Calculated properties

Crystal & Symmetry & Method & Result \\
\hline
MgHfPt2 & P4/mmm & r2SCAN meta-GGA & formation energy per atom -1.0 eV atom⁻¹ \\
ScPd₅Sn & P4/mmm, tetragonal & r2SCAN meta-GGA & 5p orbital population per Sn atom (occupied states) 2.6; Sn 5p-band center vs. E_F (occupied states) -3.31 eV \\